First-principles data

Crystal, Case, Method, Remark, Maximum total electron-impact ionization cross section [Å²]
gaseous Si(SiCl3), name: (trichlorosilyl)silicon, binary-encounter-Bethe (BEB) theory on Hartree-Fock orbitals with an ωB97M-V threshold, this method missed its lab check, 15.5